First-principles data

Q: What does PET-OMAD-S (machine-learned potential) give for neutral antisite copper on the rhodium sublattice (Cu(Rh)) in Cu2InRh (I-4m2, No. 119) (32-atom host supercell, chemical potentials taken from the elemental phases)?
A: The formation energy is 0.6 eV.

Task: estimate the r2SCAN meta-GGA result for Hf3Si8Zr (Cm, No. 8).
Answer: volume per atom 16 Å³/atom